crystal & symmetry & functional & bulk modulus [GPa] & lab value \\
\hline
Pt$_{2}$Ru$_{2}$GeSi$_{3}$ & Pm, no. 6 & MACE-MPA-0 (machine-learned potential) & 173 & - \\
Ga$_{3}$As$_{2}$Sb & I$\bar{4}$m2, no. 119 & PET-OMAD-S (machine-learned potential) & 57 & - \\
wurtzite CuCl & P63mc & PBE & 48 & CuCl (sphalerite, F-43m): bulk modulus 39.3 GPa \\
PtCoSi & F-43m & PET-OMat-S (machine-learned potential) & 193 & - \\